Calculations on HfZrPtSe6 in #156 (under biaxial strain of +1% in the (0001) plane) with rev-vdW-DF2 yield an energy relative to the unstrained cell of 2.198 meV/atom and a mean in-plane stress, positive in tension of 1.430 GPa.
Calculations on MgCdSnS3 in #156 with PBEsol (remark: doubtful) yield a static dielectric constant of 47.